r2SCAN+U+rVV10 run on AgBr6MoRb2 in No. 166 finished: net moment = 0.00 μB/atom
r2SCAN+rVV10 run on BaCuSr in No. 6 finished: net moment = 0.03 μB/atom
r2SCAN+U run on K2O12U3W in No. 2 finished: net moment = 0.00 μB/atom
r2SCAN run on AsCoHfZr in No. 11 finished: net moment = 0.00 μB/atom
r2SCAN+U run on CrO3V in No. 161 finished: net moment = 0.00 μB/atom
r2SCAN run on CrCu2Ni5 in No. 139 finished: net moment = 0.54 μB/atom
r2SCAN run on MnNNi2Rh in No. 123 finished: net moment = 0.08 μB/atom
r2SCAN run on CeH5Mn in No. 63 finished: net moment = 0.00 μB/atom
r2SCAN run on Fe5CoAl6 in P2/m finished: net moment = 0.00 μB/atom
r2SCAN run on NpO4Tl2 in No. 139 finished: net moment = 0.00 μB/atom
r2SCAN run on titanium(III) sulfide in No. 15 finished: net moment = 0.00 μB/atom
r2SCAN run on Mn4NbTi5 in No. 123 finished: net moment = 0.00 μB/atom
r2SCAN run on O4PaSi in No. 141 finished: net moment = 0.00 μB/atom
r2SCAN run on MnNi15Sb4 in P4/mmm finished: net moment = 0.34 μB/atom
r2SCAN run on INiO6Ra in No. 149 finished: net moment = 0.11 μB/atom
r2SCAN run on Co4Ni3 in No. 71 finished: net moment = 1.37 μB/atom
r2SCAN+U+rVV10 run on AgCl6Co2K in No. 15 finished: net moment = 0.00 μB/atom
r2SCAN run on AuMnSn2 in No. 164 finished: net moment = 0.00 μB/atom
r2SCAN+U run on BaV(BO3)2 in R-3 finished: net moment = 0.10 μB/atom
r2SCAN run on Ga2Ni2Y in No. 139 finished: net moment = 0.00 μB/atom
r2SCAN run on Ba2CoCu3O12Sr2 in No. 6 finished: net moment = 0.20 μB/atom
r2SCAN run on IrO6Sr3Zn in No. 15 finished: net moment = 0.09 μB/atom
r2SCAN+U+rVV10 run on Br7CrIn4 in No. 12 finished: net moment = 0.27 μB/atom
r2SCAN+U run on Cr2FeKO8 in No. 12 finished: net moment = 0.00 μB/atom
r2SCAN+U run on Li4Mn3O16Sn5 in No. 8 finished: net moment = 0.18 μB/atom
r2SCAN run on CCuMnSc2 in No. 123 finished: net moment = 0.00 μB/atom
r2SCAN run on Ti2Co3Ni in R-3m finished: net moment = 0.47 μB/atom
r2SCAN run on zircon-type CrEuO4 finished: net moment = 1.17 μB/atom
r2SCAN run on Heusler Ru2MnGa in Fm-3m finished: net moment = 0.00 μB/atom
r2SCAN+rVV10 run on AmI2O8 in No. 14 finished: net moment = 0.00 μB/atom
r2SCAN+U+rVV10 run on Cl8Co2CsSc in No. 12 finished: net moment = 0.00 μB/atom
r2SCAN run on FeNi4Rh4 in No. 139 finished: net moment = 1.05 μB/atom